Task: estimate the r²SCAN result for the Sb_Ge defect in hexagonal Ti4AlGeC2 (No. 187) (substituted fraction x = 1/4).
Answer: substitution energy 0.5 eV

Q: What does PBEsol give for Be substituting for B in Li2AlBS4 (I-4) (1 in 8)?
A: The substitution energy is 0.4 eV.

Task: estimate the r²SCAN result for the Tl_Al defect in tetragonal Ca2Ni3AlSi4 (No. 115) (substituted fraction x = 1/4).
Answer: substitution energy 1.9 eV

Task: estimate the HSE06 result for the Al_Hg defect (site 3 of 4) in monoclinic ordered Mg0.2Hg0.8Te (No. 8) (substituted fraction x = 1/12) (remark: doubtful: it includes the strain energy of another functional's geometry).
Answer: substitution energy 0.0 eV

Task: estimate the MS-PBEl result for Sn substituting for In (site 1 of 2) in In4GaAlAs6 (C222) (1 in 8) (remark: doubtful: it includes the strain energy of another functional's geometry).
Answer: substitution energy 0.9 eV

Task: estimate the HSE06 result for P substituting for O (next to 1 Cu and 2 W) in CuGaW2O8 (C2/c) (1 in 32) (remark: doubtful: it includes the strain energy of another functional's geometry).
Answer: substitution energy 5.2 eV

Task: estimate the MACE-MPA-0 (machine-learned potential) result for the Pb_In defect in hexagonal Ti5In3 (No. 193) (substituted fraction x = 1/12).
Answer: substitution energy 0.1 eV

Q: What does PBEsol give for V substituting for Ru in RuB (P-6m2) (1 in 18)?
A: The substitution energy is 0.7 eV.